[r2SCAN+rVV10 with HSE06 band edges] Ge4Se3S (P-1), interstitial Pt, an ordered alloy (remark: a lower state may be missing; a further charge may be stable; a charge may not be stable): most positive stable charge = 2 e, lowest stable charge state = 0.00 e